Computed values

Formula  Symmetry  Case  Functional  Atomic volume [Å³ per atom]
ordered MoTaS2.5Se1.5  P3m1  at 3 GPa  r²SCAN+D3(BJ)  18